DFT results

Compound, Space group, Case, Method, Result
TiRe, Cmmm, -, revTPSS, calculated band gap E_g 0.0 eV
Bi2Al4O9, Pbam, -1% biaxial strain in the (001) plane, PET-OMAD-S (machine-learned potential), E(ε) − E(0) 1.677 meV per atom; mean in-plane stress (negative in compression) -2.204 GPa
Cu2PbGeS4, I-4, -1.2% biaxial strain in the (001) plane, PBEsol, average electron effective mass 0.43 mₑ
double perovskite InAgCs2F6, -, -1.5% [001] uniaxial strain, HSE06@PBE, calculated band gap E_g 4.0 eV